Relaxed structures from a DFT study of Cu on Zn's site at the Se core of the 30° Shockley partial in ZnSe (F-43m)

They can include metastable forms and reference structures, such as a clean host or a free molecule. Learned potentials proposed many of the starting structures, and made any amorphous part.

The defect in the dipole's cell (CuSe288Zn287, charge +1), relaxed in r2SCAN:
576
Lattice="21.4935 -19.6491 0.9503 20.2659 19.6491 -1.1305 0 0 16.0278" pbc="T T T"
Se 11.01 9.391 -0.518
Zn 27.243 10.266 -0.547
Se 27.232 12.699 -0.522
Se 15.705 6.125 -0.359
Zn 24.963 6.978 -0.42
Se 17.994 9.394 -0.376
Se 24.944 9.418 -0.445
Zn 13.334 10.194 -0.427
Zn 20.307 10.214 -0.382
Se 13.353 12.669 -0.432
Se 20.313 12.669 -0.368
Zn 15.683 13.47 -0.366
Zn 22.628 13.499 -0.408
Se 22.668 15.95 -0.353
Zn 22.732 3.688 -0.262
Se 22.673 6.134 -0.349
Zn 18.016 6.936 -0.337
Zn 18.067 16.764 -0.282
Se 20.446 2.857 -0.23
Se 18.316 -0.41 -0.055
Se 25.249 -0.427 -0.063
Zn 13.607 0.396 -0.066
Zn 20.604 0.41 -0.074
Zn 27.492 0.465 -0.09
Se 11.325 -0.399 0.019
Se 16.146 -3.672 0.138
Se 23.119 -3.685 0.101
Zn 18.443 -2.858 0.084
Zn 25.428 -2.886 0.13
Se 30.201 -3.628 0.236
Zn 11.498 -2.815 0.217
Se 27.865 -6.953 0.262
Se 13.907 -6.938 0.307
Zn 30.185 -6.131 0.335
Zn 9.26 -6.072 0.469
Se 9.199 -3.631 0.464
Zn 32.551 -2.911 0.571
Se 37.226 -3.714 0.651
Zn 4.726 -2.863 0.708
Se 4.899 -0.415 0.77
Se 32.766 -0.414 0.845
Se 39.683 -0.424 0.8
Zn 37.408 0.424 0.848
Zn 2.605 0.417 0.904
Se 37.589 2.871 1.048
Zn 5.162 3.645 1.197
Zn 33.086 3.801 1.191
Se 33.072 6.217 1.254
Zn 30.741 0.673 1.4
Se 30.758 3.038 1.444
Zn 7.533 6.9 1.445
Zn 28.417 7.039 1.443
Se 28.41 9.464 1.445
Se 9.925 2.778 1.54
Zn 26.07 13.501 1.502
Se 12.202 6.117 1.57
Se 26.138 6.163 1.58
Zn 14.515 6.926 1.632
Se 14.508 9.394 1.583
Se 21.467 9.396 1.619
Zn 16.827 10.203 1.625
Zn 23.772 10.225 1.566
Se 16.843 12.665 1.635
Se 23.764 12.666 1.586
Zn 19.165 13.486 1.642
Se 23.905 2.857 1.749
Zn 12.197 3.634 1.657
Zn 26.165 3.728 1.659
Se 19.193 6.125 1.673
Zn 21.495 6.947 1.652
Se 19.215 15.943 1.706
Zn 21.542 16.784 1.672
Se 16.959 2.859 1.753
Zn 19.258 3.672 1.761
Se 21.784 -0.42 1.941
Se 28.71 -0.408 1.938
Cu 10.161 0.395 1.946
Zn 17.104 0.408 1.92
Zn 24.064 0.413 1.921
Se 14.815 -0.401 1.955
Se 24.288 -16.779 2.097
Zn 19.65 -15.94 2.13
Se 19.622 -3.678 2.094
Zn 21.926 -2.872 2.089
Zn 14.939 -2.842 2.122
Se 19.709 -13.49 2.203
Se 26.683 -13.529 2.234
Zn 22.034 -12.672 2.197
Se 22.048 -10.216 2.213
Zn 17.417 -9.381 2.238
Zn 24.372 -9.416 2.242
Se 24.358 -6.951 2.2
Se 17.38 -6.937 2.213
Zn 19.689 -6.128 2.177
Se 12.649 -3.665 2.228
Se 26.64 -3.681 2.154
Zn 28.96 -2.897 2.196
Zn 15.126 -12.628 2.278
Se 29.025 -10.263 2.342
Se 15.103 -10.195 2.307
Zn 26.678 -6.157 2.252
Zn 12.724 -6.096 2.303
Zn 10.45 -9.352 2.44
Zn 31.341 -9.437 2.423
Se 31.352 -6.949 2.359
Se 10.417 -6.92 2.456
Zn 33.687 -6.174 2.517
Se 33.731 -3.693 2.576
Zn 8.078 -2.781 2.563
Se 5.805 -3.723 2.695
Zn 36.084 -2.897 2.659
Se 36.233 -0.43 2.836
Zn 6.049 0.404 2.85
Zn 40.887 0.421 2.794
Se 8.201 -0.472 2.919
Se 1.417 -0.407 2.905
Zn 33.99 0.467 2.869
Zn 36.483 3.724 3.063
Se 6.298 2.861 3.219
Se 34.157 2.893 3.171
Zn 31.911 7.041 3.267
Se 29.595 6.24 3.432
Zn 8.695 3.561 3.455
Zn 29.558 3.832 3.461
Se 8.684 6.072 3.468
Se 11.01 9.388 3.491
Zn 27.237 10.259 3.463
Se 27.23 12.686 3.489
Se 15.702 6.124 3.647
Zn 11.002 6.902 3.553
Zn 24.96 6.974 3.587
Se 17.992 9.393 3.631
Se 24.938 9.412 3.562
Zn 13.333 10.193 3.579
Zn 20.304 10.213 3.625
Se 13.355 12.668 3.575
Se 20.31 12.667 3.641
Zn 15.685 13.471 3.638
Zn 22.624 13.5 3.6
Se 13.453 2.844 3.683
Se 27.34 2.891 3.667
Zn 15.749 3.662 3.736
Zn 22.729 3.686 3.744
Se 22.67 6.132 3.657
Zn 18.012 6.935 3.67
Se 22.657 15.948 3.666
Zn 18.075 16.768 3.718
Se 20.444 2.854 3.775
Se 18.307 -0.411 3.931
Se 25.25 -0.427 3.941
Zn 20.596 0.406 3.923
Zn 27.492 0.466 3.915
Se 11.396 -0.421 3.998
Zn 13.642 0.386 3.983
Se 20.791 -16.775 4.118
Zn 23.132 -15.956 4.108
Se 16.131 -3.673 4.123
Se 23.119 -3.686 4.104
Zn 18.43 -2.859 4.082
Zn 25.428 -2.886 4.135
Se 23.189 -13.497 4.191
Zn 18.572 -12.66 4.212
Zn 25.527 -12.702 4.234
Se 18.571 -10.212 4.235
Se 25.538 -10.232 4.249
Zn 20.888 -9.4 4.215
Se 20.862 -6.946 4.182
Zn 16.202 -6.115 4.211
Zn 23.177 -6.146 4.193
Se 30.201 -3.627 4.243
Se 16.251 -13.483 4.268
Zn 13.937 -9.369 4.313
Zn 27.867 -9.437 4.333
Se 27.866 -6.953 4.271
Se 13.897 -6.934 4.294
Zn 30.184 -6.13 4.343
Zn 11.502 -2.813 4.261
Se 11.621 -10.181 4.424
Zn 9.276 -6.128 4.505
Se 9.238 -3.72 4.534
Zn 32.552 -2.912 4.578
Se 37.232 -3.712 4.657
Zn 4.711 -2.848 4.718
Se 4.808 -0.401 4.843
Se 32.767 -0.414 4.849
Se 39.704 -0.419 4.787
Zn 37.423 0.422 4.846
Zn 2.547 0.429 4.949
Se 37.593 2.87 5.053
Zn 5.13 3.682 5.202
Zn 33.086 3.799 5.193
Se 33.07 6.214 5.248
Zn 30.74 0.672 5.401
Se 30.758 3.036 5.447
Zn 7.527 6.899 5.449
Zn 28.416 7.027 5.45
Se 9.896 2.771 5.529
Se 28.41 9.45 5.45
Zn 26.077 13.504 5.503
Zn 12.214 3.605 5.648
Se 12.188 6.089 5.575
Se 26.137 6.157 5.585
Zn 14.503 6.91 5.636
Se 14.5 9.381 5.59
Se 21.467 9.397 5.626
Zn 16.819 10.195 5.63
Zn 23.772 10.227 5.572
Se 16.836 12.658 5.642
Se 23.769 12.67 5.594
Zn 19.156 13.481 5.648
Zn 26.165 3.723 5.665
Se 19.193 6.127 5.68
Zn 21.495 6.948 5.659
Se 19.201 15.939 5.716
Zn 21.525 16.779 5.68
Se 16.964 2.858 5.755
Se 23.905 2.855 5.754
Zn 19.261 3.675 5.766
Se 21.784 -0.421 5.939
Se 28.71 -0.408 5.944
Zn 10.053 0.292 5.888
Zn 17.153 0.411 5.933
Zn 24.064 0.411 5.925
Se 14.881 -0.419 5.973
Se 24.264 -16.767 6.118
Zn 19.655 -15.943 6.129
Se 19.622 -3.68 6.09
Zn 14.968 -2.86 6.133
Zn 21.925 -2.873 6.09
Se 19.711 -13.491 6.207
Zn 22.038 -12.677 6.196
Se 22.047 -10.219 6.219
Zn 17.416 -9.383 6.239
Zn 24.372 -9.419 6.246
Se 24.357 -6.953 6.206
Se 17.379 -6.94 6.209
Zn 19.688 -6.129 6.178
Se 12.685 -3.699 6.245
Se 26.639 -3.681 6.161
Zn 28.959 -2.897 6.203
Se 26.67 -13.504 6.255
Zn 15.125 -12.631 6.279
Se 15.101 -10.197 6.303
Zn 26.676 -6.157 6.259
Zn 12.741 -6.127 6.313
Se 29.024 -10.264 6.354
Zn 31.34 -9.44 6.429
Se 31.352 -6.951 6.366
Zn 10.46 -9.395 6.451
Se 10.443 -6.97 6.478
Zn 33.686 -6.176 6.523
Zn 8.12 -2.833 6.548
Se 33.731 -3.695 6.582
Se 5.821 -3.713 6.701
Zn 36.083 -2.896 6.662
Se 36.234 -0.428 6.832
Zn 6.019 0.402 6.826
Zn 40.853 0.425 6.811
Se 1.373 -0.412 6.937
Zn 33.99 0.468 6.871
Zn 36.481 3.725 7.066
Se 8.176 -0.517 7.18
Se 6.281 2.851 7.219
Se 34.155 2.895 7.176
Zn 31.917 7.01 7.272
Se 29.595 6.229 7.438
Zn 8.667 3.543 7.463
Zn 29.557 3.822 7.468
Se 8.683 6.045 7.476
Se 11.006 9.375 7.497
Zn 27.24 10.245 7.466
Se 27.234 12.675 7.492
Zn 11.001 6.888 7.557
Zn 24.962 6.97 7.593
Se 17.988 9.389 7.637
Se 24.939 9.409 7.567
Zn 13.328 10.184 7.584
Zn 20.301 10.211 7.63
Se 13.349 12.66 7.581
Se 20.306 12.665 7.647
Zn 15.678 13.465 7.645
Zn 22.62 13.496 7.603
Se 13.455 2.832 7.691
Se 27.338 2.886 7.674
Zn 15.76 3.658 7.738
Zn 22.734 3.686 7.75
Se 15.698 6.118 7.652
Se 22.671 6.131 7.663
Zn 18.01 6.932 7.675
Se 22.652 15.947 7.673
Zn 18.058 16.764 7.724
Se 20.45 2.855 7.779
Se 18.34 -0.415 7.943
Se 25.246 -0.428 7.948
Zn 20.622 0.409 7.933
Zn 27.49 0.461 7.922
Se 11.451 -0.461 8.021
Zn 13.705 0.382 7.961
Se 20.777 -16.773 8.131
Zn 23.114 -15.947 8.121
Se 16.161 -3.687 8.13
Se 23.116 -3.686 8.11
Zn 18.454 -2.863 8.089
Zn 25.425 -2.887 8.141
Se 23.18 -13.491 8.204
Zn 18.569 -12.659 8.215
Se 18.566 -10.21 8.24
Zn 20.885 -9.4 8.219
Se 20.858 -6.945 8.188
Zn 16.219 -6.128 8.218
Zn 23.174 -6.146 8.199
Se 16.248 -13.481 8.273
Zn 25.515 -12.691 8.252
Se 25.533 -10.224 8.261
Zn 13.947 -9.392 8.32
Zn 27.864 -9.435 8.341
Se 13.918 -6.958 8.301
Se 27.864 -6.952 8.279
Zn 30.184 -6.131 8.349
Se 30.201 -3.628 8.25
Zn 11.547 -2.876 8.264
Se 11.637 -10.217 8.428
Zn 9.289 -6.177 8.504
Se 9.267 -3.757 8.54
Zn 32.551 -2.911 8.583
Se 37.219 -3.717 8.663
Zn 4.705 -2.862 8.713
Se 39.672 -0.423 8.794
Se 4.802 -0.406 8.856
Se 32.768 -0.414 8.855
Zn 37.398 0.425 8.852
Zn 2.526 0.429 8.956
Se 37.582 2.872 9.061
Zn 5.122 3.671 9.211
Zn 33.086 3.796 9.203
Se 33.07 6.211 9.266
Zn 30.74 0.668 9.409
Se 30.757 3.034 9.456
Zn 7.522 6.891 9.453
Zn 28.415 7.017 9.456
Se 28.411 9.439 9.456
Zn 26.069 13.463 9.505
Se 9.902 2.747 9.559
Se 12.187 6.084 9.583
Se 26.135 6.153 9.593
Zn 14.507 6.908 9.644
Se 14.497 9.377 9.597
Se 21.464 9.393 9.631
Zn 16.817 10.191 9.638
Zn 23.769 10.215 9.577
Se 16.83 12.655 9.648
Se 23.758 12.658 9.598
Zn 12.235 3.61 9.662
Zn 26.165 3.719 9.673
Se 19.193 6.126 9.685
Zn 21.496 6.945 9.664
Zn 19.151 13.477 9.654
Se 19.187 15.935 9.72
Zn 21.505 16.776 9.68
Se 16.973 2.859 9.759
Se 23.904 2.854 9.762
Zn 19.27 3.676 9.771
Zn 17.186 0.414 9.934
Zn 24.068 0.41 9.936
Se 14.916 -0.426 9.961
Se 21.788 -0.421 9.956
Se 28.709 -0.41 9.951
Zn 10.322 0.356 10.008
Se 24.257 -16.77 10.128
Zn 19.643 -15.937 10.139
Se 19.627 -3.68 10.106
Zn 15.011 -2.869 10.135
Zn 21.93 -2.873 10.101
Se 19.703 -13.487 10.215
Zn 22.029 -12.669 10.206
Se 22.042 -10.213 10.227
Se 17.382 -6.942 10.226
Se 24.354 -6.95 10.214
Zn 19.691 -6.13 10.189
Se 12.733 -3.728 10.239
Se 26.637 -3.68 10.168
Zn 28.958 -2.898 10.21
Se 26.667 -13.516 10.264
Zn 15.125 -12.635 10.29
Se 15.102 -10.201 10.32
Zn 17.417 -9.386 10.25
Zn 24.367 -9.415 10.257
Zn 12.764 -6.162 10.317
Zn 26.674 -6.156 10.265
Se 29.022 -10.273 10.358
Zn 10.473 -9.443 10.449
Zn 31.338 -9.445 10.434
Se 31.35 -6.956 10.372
Se 10.472 -7.023 10.461
Zn 33.684 -6.179 10.53
Se 33.727 -3.696 10.589
Zn 8.123 -3.052 10.575
Se 5.792 -3.746 10.706
Zn 36.079 -2.898 10.671
Se 36.23 -0.429 10.846
Zn 40.818 0.429 10.809
Se 1.332 -0.413 10.928
Zn 5.83 0.439 10.897
Zn 33.987 0.467 10.883
Zn 36.478 3.726 11.078
Se 8.07 -0.597 11.162
Se 6.297 2.839 11.23
Se 34.153 2.893 11.188
Zn 31.916 7.021 11.29
Se 29.596 6.232 11.449
Zn 8.704 3.555 11.516
Zn 29.558 3.824 11.477
Se 8.683 6.046 11.479
Se 11.005 9.377 11.502
Zn 27.237 10.23 11.473
Se 27.232 12.66 11.496
Zn 11.005 6.893 11.569
Zn 24.96 6.966 11.601
Se 17.989 9.39 11.644
Se 24.935 9.404 11.575
Zn 13.329 10.186 11.592
Zn 20.302 10.206 11.638
Se 13.349 12.661 11.588
Zn 22.612 13.48 11.61
Se 13.477 2.846 11.698
Se 27.339 2.887 11.683
Zn 15.784 3.669 11.745
Se 15.704 6.125 11.66
Se 22.669 6.13 11.671
Zn 18.017 6.934 11.683
Se 20.299 12.659 11.653
Zn 15.679 13.466 11.653
Se 22.621 15.93 11.672
Zn 18.06 16.766 11.736
Se 20.448 2.855 11.789
Zn 22.733 3.685 11.758
Zn 13.79 0.412 11.948
Zn 20.615 0.409 11.947
Zn 27.492 0.463 11.931
Se 11.538 -0.475 11.989
Se 18.329 -0.411 11.966
Se 25.249 -0.427 11.959
Se 20.77 -16.77 12.137
Zn 23.107 -15.941 12.129
Se 23.118 -3.684 12.121
Zn 18.456 -2.86 12.103
Se 23.175 -13.487 12.21
Zn 18.567 -12.658 12.227
Zn 20.884 -9.398 12.231
Se 20.86 -6.944 12.199
Zn 16.219 -6.125 12.233
Zn 23.175 -6.144 12.209
Se 16.161 -3.681 12.155
Zn 11.601 -2.918 12.245
Zn 25.427 -2.886 12.15
Se 16.247 -13.481 12.285
Zn 25.513 -12.698 12.263
Se 18.566 -10.21 12.252
Se 25.533 -10.23 12.267
Zn 13.944 -9.388 12.335
Zn 27.862 -9.436 12.344
Se 13.916 -6.953 12.327
Se 27.863 -6.953 12.283
Se 30.2 -3.628 12.257
Zn 30.183 -6.132 12.355
Se 11.631 -10.204 12.458
Zn 9.311 -6.295 12.485
Se 9.353 -3.878 12.477
Zn 32.55 -2.912 12.592
Se 37.22 -3.716 12.672
Zn 4.66 -2.897 12.721
Se 4.661 -0.433 12.845
Se 39.68 -0.421 12.815
Se 32.768 -0.415 12.866
Zn 37.403 0.423 12.866
Zn 2.417 0.456 12.958
Se 37.583 2.871 13.07
Zn 5.14 3.661 13.238
Zn 33.085 3.799 13.214
Se 33.07 6.215 13.278
Zn 30.742 0.671 13.421
Se 30.757 3.036 13.466
Zn 7.523 6.898 13.463
Zn 28.417 7.027 13.466
Se 28.412 9.451 13.468
Zn 26.078 13.486 13.512
Se 8.139 -0.589 13.649
Se 9.959 2.8 13.564
Se 12.202 6.115 13.591
Se 26.137 6.158 13.601
Se 14.504 9.39 13.604
Se 21.469 9.397 13.639
Zn 16.824 10.199 13.646
Zn 23.774 10.223 13.587
Se 23.768 12.668 13.602
Zn 12.275 3.65 13.682
Zn 26.166 3.723 13.681
Se 19.196 6.128 13.693
Zn 14.521 6.924 13.655
Zn 21.498 6.948 13.673
Se 16.835 12.66 13.656
Zn 19.156 13.48 13.664
Se 19.194 15.937 13.729
Zn 21.515 16.774 13.699
Se 16.968 2.862 13.773
Se 23.905 2.856 13.771
Zn 19.267 3.676 13.781
Zn 24.066 0.412 13.945
Se 14.869 -0.409 13.999
Se 21.785 -0.419 13.967
Se 28.711 -0.408 13.96
Zn 10.412 0.395 13.957
Zn 17.152 0.415 13.956
Se 24.256 -16.762 14.132
Zn 19.643 -15.938 14.15
Se 19.625 -3.678 14.119
Zn 21.929 -2.871 14.112
Se 19.704 -13.488 14.224
Zn 22.03 -12.672 14.219
Se 22.044 -10.215 14.235
Se 24.356 -6.95 14.221
Se 17.382 -6.938 14.239
Zn 19.691 -6.128 14.2
Se 26.639 -3.68 14.176
Zn 14.992 -2.853 14.152
Zn 28.959 -2.897 14.218
Se 26.671 -13.525 14.27
Zn 15.125 -12.631 14.301
Se 15.102 -10.197 14.333
Zn 17.416 -9.382 14.261
Zn 24.369 -9.415 14.264
Zn 26.676 -6.157 14.272
Zn 12.749 -6.132 14.333
Se 12.707 -3.695 14.276
Se 29.022 -10.267 14.361
Zn 31.339 -9.441 14.441
Se 31.351 -6.953 14.378
Zn 8.145 -3.009 14.398
Zn 10.465 -9.402 14.482
Se 10.45 -6.975 14.517
Zn 33.685 -6.177 14.537
Se 33.729 -3.695 14.597
Se 5.818 -3.719 14.683
Zn 36.081 -2.897 14.68
Zn 5.937 0.445 14.741
Zn 40.833 0.428 14.837
Se 36.232 -0.429 14.858
Zn 33.989 0.467 14.891
Se 1.349 -0.418 14.967
Zn 36.48 3.726 15.086
Se 6.365 2.817 15.216
Se 34.155 2.893 15.195
Zn 31.915 7.03 15.299
Zn 29.558 3.83 15.485
Se 8.689 6.074 15.478
Se 29.596 6.238 15.457
Zn 8.776 3.582 15.562
Zn 11.01 6.908 15.584
Se 13.459 2.855 15.717
Se 27.34 2.89 15.69
Zn 15.764 3.664 15.76
Se 20.777 -16.771 16.144
Zn 23.115 -15.946 16.145
Se 23.181 -13.491 16.218
Zn 18.569 -12.658 16.236
Zn 20.886 -9.399 16.238
Se 20.862 -6.945 16.207
Zn 16.211 -6.115 16.241
Zn 23.176 -6.144 16.216
Se 16.249 -13.481 16.292
Zn 25.518 -12.696 16.27
Se 18.569 -10.21 16.259
Se 25.536 -10.229 16.272
Zn 13.943 -9.373 16.344
Zn 27.866 -9.436 16.353
Se 11.631 -10.194 16.47
